DFT results

crystal & symmetry & system & functional & assured valence-band Fermi surface complexity factor N$_{v}$*K* from HSE06 & minimum vertical separation between the two highest valence bands near the VBM (HSE06) [eV] \\
\hline
tungsten(IV) selenide (WSe$_{2}$) & P6$_{3}$/mmc, hexagonal & carriers: holes & a calculation of masses (PBEsol's bands fitted to HSE06's, with spin-orbit coupling) & 1 & 0.63 \\